- Ti₃VCrN₅ (titanium vanadium chromium nitride) (space group R3m, No. 160), +2% biaxial strain in the (0001) plane: optB86b-vdW electronic density of states near the Fermi level (within about 0.2 eV) 0.511 states/eV per atom, spin polarisation near the Fermi level -2.40 %, largest on-site spin moment 2.071 μ_B
- Mo3C2 (space group P4/mbm), on the lattice of Mo3B2: r2SCAN+rVV10 electronic density of states near the Fermi level (within about 0.2 eV) 0.743 states/eV per atom
- Ca₂Fe₂Pb₂C (calcium iron lead carbide) (space group C2/m, No. 12): TM electronic density of states near the Fermi level (within about 0.2 eV) 0.547 states/eV per atom
- MgLaAlO₄ (magnesium lanthanum aluminum oxide) (space group Aem2, No. 39): DFT-r2SCAN ΔH_f -3.20 eV/atom